Calculated properties

Q: What does r2SCAN + T-matrix and Boltzmann transport give for a Cu interstitial defect in monoclinic HfO2 (P21/c, No. 14) (+1 charge state, excluding phonon scattering by free carriers, isotropic average) (remark: this method missed its lab check on dopants that give free carriers; the defect's scattering is probably a little low; the host's anharmonic force constants fit less well than usual)?
A: The threshold defect concentration (lowering the lattice thermal conductivity at 300 K by 10%) is 7e+19 cm⁻³.

Q: What does HSE06 (partly with r2SCAN force constants) + T-matrix and Boltzmann transport give for Cl on the P site in cubic GaP (charge state 0, optimized geometry with off-center Cl) (remark: the same calculation in r2SCAN missed its lab check; rough, as an atom is too loosely held to be harmonic)?
A: The threshold defect concentration (lowering the lattice thermal conductivity at 300 K by 10%) is 5.3e+17 cm⁻³ and the threshold defect concentration (lowering the lattice thermal conductivity at 300 K by 50%) is 1e+19 cm⁻³.

Q: What does PBEsol (partly with r2SCAN force constants) + T-matrix and Boltzmann transport give for Au on the Si site in zinc-blende Ge0.5Si0.5 (ordered host, defect in charge state +1, excluding free-carrier scattering) (remark: the same calculation in r2SCAN missed its lab check on dopants that give free carriers; rough, as its electronic state depends on the k-points; the real, disordered material conducts heat much less well; the force constants are rough)?
A: The threshold defect concentration (lowering the lattice thermal conductivity at 300 K by 10%) is 2.6e+17 cm⁻³ and the threshold defect concentration (lowering the lattice thermal conductivity at 300 K by 50%) is 8.1e+18 cm⁻³.

Q: What does PBEsol (partly with r2SCAN force constants) + T-matrix and Boltzmann transport give for Ti on the Al site in zinc-blende AlSb (defect charge -1, spin moment 2 μB, phonon-electron scattering not included) (remark: the same calculation in r2SCAN missed its lab check on dopants that give free carriers; the defect's scattering is probably a little low; leaves out scattering by the defect's spin or reorientation)?
A: The threshold defect concentration (lowering the lattice thermal conductivity at 300 K by 10%) is 7.2e+18 cm⁻³ and the threshold defect concentration (lowering the lattice thermal conductivity at 300 K by 50%) is 1.2e+20 cm⁻³.

Task: estimate the r2SCAN + T-matrix and Boltzmann transport result for Ti on the C site in 4H-SiC (P63mc, No. 186) (4H polytype, off-site Ti_C(h) resembling Ti_i next to V_C, charge state +1, 1 unpaired electron, phonon–free-carrier scattering excluded, averaged over directions) (remark: this method missed its lab check on dopants that give free carriers; the defect's scattering is probably a little low; leaves out scattering by the defect's spin or reorientation).
Answer: threshold defect concentration (lowering the lattice thermal conductivity at 300 K by 10%) 2.5e+18 cm⁻³ and threshold defect concentration (lowering the lattice thermal conductivity at 300 K by 50%) 4.3e+19 cm⁻³

Q: What does r2SCAN + T-matrix and Boltzmann transport give for Ba on Zn's site in wurtzite ZnO (P63mc) (neutral, averaged over directions) (remark: this method missed its lab check; may not be converged in the phonon mesh)?
A: The threshold defect concentration (lowering the lattice thermal conductivity at 300 K by 10%) is 4.9e+18 cm⁻³ and the threshold defect concentration (lowering the lattice thermal conductivity at 300 K by 50%) is 1.2e+20 cm⁻³.

Task: estimate the PBEsol (partly with r2SCAN force constants) + T-matrix and Boltzmann transport result for B on Si's site in beta-Si3N4 (P63/m) (neutral, 1 unpaired electron, averaged over directions) (remark: the same calculation in r2SCAN missed its lab check; leaves out scattering by the defect's spin or reorientation; this method makes the pure crystal's conductivity far too high; a defect's relative effect may be much too large; sensitive to a small gap between the defect's levels).
Answer: threshold defect concentration (lowering the lattice thermal conductivity at 300 K by 10%) 2.7e+19 cm⁻³ and threshold defect concentration (lowering the lattice thermal conductivity at 300 K by 50%) 3.8e+20 cm⁻³

Task: estimate the HSE06 (partly with r2SCAN force constants) + T-matrix and Boltzmann transport result for oxygen vacancies in ZnInGaO4 (R3m, No. 160) (uncharged defect, oxygen position with 3 Ga and 1 Zn in the first shell, ordered lattice, mean over crystal directions) (remark: the same calculation in r2SCAN missed its lab check; the real, disordered material conducts heat much less well; a lower structure may have been missed; this charge state may not be the stable one).
Answer: threshold defect concentration (lowering the lattice thermal conductivity at 300 K by 10%) 6.3e+19 cm⁻³